{"formula": "tetragonal CuInSe₂ (110)/half-Heusler YPtSb (110) interface", "xc": "r²SCAN+rVV10 with HSE06 band edges", "band offset VBM(CuInSe₂) − VBM(YPtSb) [eV]": -0.959, "band offset CBM(CuInSe₂) − CBM(YPtSb) [eV]": -0.860}
{"formula": "monoclinic As₂Se₃ (010)/orthorhombic BiInO₃ (010) interface", "xc": "r²SCAN+rVV10 with HSE06 band edges", "band offset VBM(As₂Se₃) − VBM(BiInO₃) [eV]": 1.12, "band offset CBM(As₂Se₃) − CBM(BiInO₃) [eV]": -0.750}
{"formula": "Ibam Ba2ZnBi2(010) on Fm-3m Rb2SnCl6(100)", "xc": "r²SCAN+rVV10 with HSE06 band edges", "band offset VBM(Ba₂ZnBi₂) − VBM(Rb₂SnCl₆) [eV]": 4.08, "band offset CBM(Ba₂ZnBi₂) − CBM(Rb₂SnCl₆) [eV]": 0.338}
{"formula": "Pnma LaScO3(001) on Fm-3m PbS(110)", "xc": "r²SCAN+rVV10 with HSE06 band edges", "band offset VBM(LaScO₃) − VBM(PbS) [eV]": -2.26, "band offset CBM(LaScO₃) − CBM(PbS) [eV]": 3.14}
{"formula": "trigonal MgI₂ (0001)/tetragonal Bi₂O₂Se (101) interface", "xc": "r²SCAN+rVV10 with HSE06 band edges", "band offset VBM(MgI₂) − VBM(Bi₂O₂Se) [eV]": -1.98, "band offset CBM(MgI₂) − CBM(Bi₂O₂Se) [eV]": 1.21}
{"formula": "F-43m ZnTe(110) on Fd-3m Ca2Ta2O7(110)", "xc": "r²SCAN+rVV10 with HSE06 band edges", "band offset VBM(ZnTe) − VBM(Ca₂Ta₂O₇) [eV]": 2.16, "band offset CBM(ZnTe) − CBM(Ca₂Ta₂O₇) [eV]": 0.481}
{"formula": "I4/mmm Ba4Sb2O(101) on R-3m TlBiTe2(0001)", "xc": "r²SCAN+rVV10 with HSE06 band edges", "band offset VBM(Ba₄Sb₂O) − VBM(TlBiTe₂) [eV]": 0.293, "band offset CBM(Ba₄Sb₂O) − CBM(TlBiTe₂) [eV]": 1.05}
{"formula": "Fd-3m ZnAl2S4(110) on Pm-3m BaSnO3(110)", "xc": "r²SCAN+rVV10 with HSE06 band edges", "band offset VBM(ZnAl₂S₄) − VBM(BaSnO₃) [eV]": 1.47, "band offset CBM(ZnAl₂S₄) − CBM(BaSnO₃) [eV]": 2.30}
{"formula": "cubic CaS (100)/α-Ge₃N₄ (101̄0) interface", "xc": "r²SCAN+rVV10 with HSE06 band edges", "band offset VBM(CaS) − VBM(Ge₃N₄) [eV]": 0.870, "band offset CBM(CaS) − CBM(Ge₃N₄) [eV]": 0.443}
{"formula": "tetragonal Ba₂OTe (001)/tetragonal AlInP₂ (001) [zincblende (100)] interface", "xc": "r²SCAN+rVV10 with HSE06 band edges", "band offset VBM(Ba₂OTe) − VBM(AlInP₂) [eV]": -0.471, "band offset CBM(Ba₂OTe) − CBM(AlInP₂) [eV]": -0.242}
{"formula": "cubic CaS (100)/tetragonal PbTiO₃ (100) interface", "xc": "r²SCAN+rVV10 with HSE06 band edges", "band offset VBM(CaS) − VBM(PbTiO₃) [eV]": 0.991, "band offset CBM(CaS) − CBM(PbTiO₃) [eV]": 1.53}
{"formula": "cubic HfO₂ (111)/tetragonal Ca₂ZnN₂ (001) interface", "xc": "r²SCAN+rVV10 with HSE06 band edges", "band offset VBM(HfO₂) − VBM(Ca₂ZnN₂) [eV]": -4.60, "band offset CBM(HfO₂) − CBM(Ca₂ZnN₂) [eV]": -0.769}